Computed values

Q: What does r2SCAN meta-GGA give for an indium–oxygen defect pair (In_Ga–O_i) in monoclinic gallium oxide (charge state -2, O site with 3 Ga neighbours at 1.84–1.94 Å and Ga site with 6 O neighbours at 1.94–2.07 Å) (remark: such values missed their lab check, which had only other elements)?
A: The initial-state ΔBE(Ga 2p) vs. defect-free crystal (single atom at r = 1.9 Å from defect center) is -0.95 eV, the initial-state ΔBE(Ga 2p) vs. defect-free crystal (single atom at r = 2.4 Å from defect center) is -0.64 eV, the initial-state ΔBE(Ga 2p) vs. defect-free crystal (single atom at r = 2.9 Å from defect center) is -1.12 eV and the initial-state ΔBE(Ga 2p) vs. defect-free crystal (single atom at r = 3.0 Å from defect center) is -0.96 eV.